## Al2Cu4MnZn [No. 123], Cd_{Al} defect (next to 8 Cu and 4 Mn), 1 in 8
PBEsol+DMFT results
maximum long-time d-shell magnetic moment in the paramagnetic phase: 3.177 Bohr magnetons
maximum equal-time d-shell moment: 3.379 Bohr magnetons

## Fe11Si5 [No. 221], Pt_{Fe} defect (next to 3 Fe and 5 Si), 1 in 22
PBEsol+DMFT results
maximum long-time d-shell magnetic moment in the paramagnetic phase: 2.450 Bohr magnetons
maximum equal-time d-shell moment: 2.680 Bohr magnetons

## IrNiO4, (010) film, about 12 Å thick ({110} on the underlying tetragonal axes), with C for the outermost O
PBEsol+DMFT results
maximum long-time d-shell magnetic moment in the paramagnetic phase: 1.124 Bohr magnetons
maximum equal-time d-shell moment: 1.542 Bohr magnetons
mass enhancement factor: 2.450

## Fe4GaZn [No. 12], (110) surface, 7.0 Å film
PBEsol+DMFT results
maximum long-time d-shell magnetic moment in the paramagnetic phase: 1.983 Bohr magnetons
maximum equal-time d-shell moment: 2.445 Bohr magnetons

## Fe4MgRh5 [No. 123], (110) surface, 4.2 Å film
PBEsol+DMFT results
maximum long-time d-shell magnetic moment in the paramagnetic phase: 2.922 Bohr magnetons
maximum equal-time d-shell moment: 3.062 Bohr magnetons

## AuNTi3 [No. 63], P_{N} defect, 1 in 6
PBEsol+DMFT results
maximum long-time d-shell magnetic moment in the paramagnetic phase: 0.162 Bohr magnetons
maximum equal-time d-shell moment: 1.619 Bohr magnetons

## θ-tantalum mononitride [No. 187], Pd_{Ta} defect, 25% Pd
PBEsol+DMFT results
maximum long-time d-shell magnetic moment in the paramagnetic phase: 0.022 Bohr magnetons
maximum equal-time d-shell moment: 0.786 Bohr magnetons

## CrMnRuSb [No. 216], (110) surface, 4.3 Å film
PBEsol+DMFT results
maximum long-time d-shell magnetic moment in the paramagnetic phase: 3.941 Bohr magnetons
maximum equal-time d-shell moment: 4.098 Bohr magnetons